Computed values

- fluorite-type cobalt disilicide, biaxially strained by -2% in the (001) plane: PBE mean density of states in a window of roughly ±0.2 eV centred on EF 0.338 states/eV per atom, Fermi velocity averaged over the Fermi surface 7.460 10⁵ m/s